First-principles data

ZnCdGeSe₄ (I4̄) (under biaxial strain of -4.5% in the (001) plane, other dimensions fixed) was studied in TASK, where its calculated bandgap equals 2.12 eV. Within v2-sregTM, SnSi4C (P3m1) (-2% biaxial strain in the (0001) plane) is found to have a calculated bandgap of 0.00 eV. Within PBEsol, AuRuBa₂ (R3m) is found to have a calculated bandgap of 0.00 eV. Pb₂SrBr₆ (R3̄m) (with the lattice vectors of CaPb₂Br₆) was studied in LDA, where its calculated bandgap equals 2.40 eV. CdAsI (P2₁/m) (-3% equibiaxial strain in (001)) was studied in HSE06+D3(BJ), where its calculated bandgap equals 0.00 eV. Within HSE06, SnSe (P6₃/mmc) (with the lattice vectors of SnS) is found to have a calculated bandgap of 0.00 eV. Experiment gives unstrained SnSe (B29, Pnma) a band gap of 0.88 eV. cubic BiAlO₃ was studied in r2SCAN, where its calculated bandgap equals 2.10 eV. Within r2SCAN, hcp Ni (P63/mmc) (-3% biaxial strain in the (10-10) plane) is found to have a calculated bandgap of 0.00 eV. In experiments on unstrained Ni (phase not stated), the band gap is 0 eV (a metal, no gap).